{"compound": "C14H4N4O2S2", "space_group": "P21/c", "method": "r2SCAN+rVV10", "formation energy [eV/atom]": 0.02}
{"compound": "Pb2NpCl8", "space_group": "C2/m", "method": "r2SCAN+rVV10", "formation energy [eV/atom]": -1.76}
{"compound": "UNiZn", "space_group": "P-62m", "method": "r2SCAN meta-GGA", "formation energy [eV/atom]": -0.20}
{"compound": "CsCmNb2O7", "space_group": "Pmc2_1", "method": "r2SCAN meta-GGA", "formation energy [eV/atom]": -3.04}
{"compound": "Sr6Au3N", "space_group": "P2_1/c", "method": "r2SCAN meta-GGA", "formation energy [eV/atom]": -0.67}
{"compound": "Pd8Pt2Ag", "space_group": "C2/m", "method": "r2SCAN meta-GGA", "formation energy [eV/atom]": -0.02}
{"compound": "Fr2NaAlSb2", "space_group": "Ibam", "method": "r2SCAN+rVV10", "formation energy [eV/atom]": -0.60}
{"compound": "FrInSe", "space_group": "Cmcm", "method": "r2SCAN+rVV10", "formation energy [eV/atom]": -0.93}
{"compound": "Eu2PdSi3", "space_group": "P6/mmm", "method": "r2SCAN meta-GGA", "formation energy [eV/atom]": -0.81}
{"compound": "PtAg4Au", "space_group": "P4/mmm", "method": "r2SCAN meta-GGA", "formation energy [eV/atom]": -0.03}
{"compound": "Ga2S3", "space_group": "P21/c", "experimental value": "Ga2S3 (Cc): formation enthalpy -122.8 kcal/mol (298 K)", "method": "r2SCAN meta-GGA", "formation energy [eV/atom]": -0.75}
{"compound": "Co3Ni12Al", "space_group": "P4/mmm", "method": "r2SCAN meta-GGA", "formation energy [eV/atom]": -0.09}
{"compound": "LiBa4AuO6", "space_group": "Cmcm", "method": "r2SCAN meta-GGA", "formation energy [eV/atom]": -2.29}
{"compound": "MgCrPd6", "space_group": "P4/mmm", "method": "r2SCAN meta-GGA", "formation energy [eV/atom]": -0.32}
{"compound": "Cs2Ho2PaS6", "space_group": "C2/m", "method": "r2SCAN+rVV10", "formation energy [eV/atom]": -2.12}
{"compound": "CuRhCl4", "space_group": "P-1", "method": "r2SCAN+rVV10", "formation energy [eV/atom]": -0.83}